Simulation summary

Compound	Case	Functional	Result
Al-doped tetragonal ZrO2 (P42/nmc, 6.25% cation substitution, 1.56% of O sites vacant for charge compensation) with dopants sequentially filling adjacent cation planes perpendicular to the b axis of the polar phase	stress-free, Zr30Al2O63 cell	r²SCAN+rVV10	mean Al charge state from Bader partitioning, positive for electron loss 2.58 e; mean Zr charge state from Bader partitioning, positive for electron loss 2.70 e; mean O charge state from Bader partitioning, positive for electron loss -1.37 e
sphalerite-type AlN with Cr occupying 16.7% of the cation sublattice	stress-free, one quasi-random Al40Cr8N48 cell	r²SCAN+rVV10	mean Al charge state from Bader partitioning, positive for electron loss 2.49 e; mean Cr charge state from Bader partitioning, positive for electron loss 1.53 e; mean N charge state from Bader partitioning, positive for electron loss -2.33 e
AlN in the flat-layer P6_3/mmc-type hexagonal structure (planarity imposed), with Zn on 25% and Hf on 25% of cation sites	stress-free, one quasi-random Al24Zn12Hf12N48 cell	r²SCAN+rVV10	mean Al charge state from Bader partitioning, positive for electron loss 2.51 e; mean Zn charge state from Bader partitioning, positive for electron loss 1.13 e; mean Hf charge state from Bader partitioning, positive for electron loss 2.35 e; mean N charge state from Bader partitioning, positive for electron loss -2.12 e
layered hexagonal (held flat) Al0.75Sc0.25N with P on 8.33% of the anion sites	stress-free, one quasi-random Al36Sc12P4N44 cell	r²SCAN+rVV10	mean Al charge state from Bader partitioning, positive for electron loss 2.50 e; mean Sc charge state from Bader partitioning, positive for electron loss 1.85 e; mean N charge state from Bader partitioning, positive for electron loss -2.36 e; mean P charge state from Bader partitioning, positive for electron loss -2.09 e
Ga-doped wurtzite Al0.75Sc0.25N with Ga on 16.7% of cation sites	(0001) film at 0% biaxial strain, one quasi-random Al28Sc12Ga8N48 cell	r²SCAN+rVV10	mean Al charge state from Bader partitioning, positive for electron loss 2.50 e; mean Ga charge state from Bader partitioning, positive for electron loss 1.65 e; mean Sc charge state from Bader partitioning, positive for electron loss 1.89 e; mean N charge state from Bader partitioning, positive for electron loss -2.20 e
Be and Zr co-doped wurtzite AlN (4.17% and 4.17% of cation sites, respectively)	stress-free, one quasi-random Al44Be2Zr2N48 cell	r²SCAN+rVV10	mean Al charge state from Bader partitioning, positive for electron loss 2.50 e; mean Be charge state from Bader partitioning, positive for electron loss 1.73 e; mean Zr charge state from Bader partitioning, positive for electron loss 2.30 e; mean N charge state from Bader partitioning, positive for electron loss -2.46 e
layered hexagonal Al0.67Sc0.33N doped with 16.7 cat% Y, held flat	stress-free, one quasi-random Al24Sc16Y8N48 cell	r²SCAN+rVV10	mean Al charge state from Bader partitioning, positive for electron loss 2.49 e; mean Sc charge state from Bader partitioning, positive for electron loss 1.88 e; mean Y charge state from Bader partitioning, positive for electron loss 1.96 e; mean N charge state from Bader partitioning, positive for electron loss -2.20 e
Lu-doped wurtzite AlN with Lu on 41.7% of cation sites	stress-free, one quasi-random Al28Lu20N48 cell	r²SCAN+rVV10	mean Al charge state from Bader partitioning, positive for electron loss 2.48 e; mean Lu charge state from Bader partitioning, positive for electron loss 1.92 e; mean N charge state from Bader partitioning, positive for electron loss -2.25 e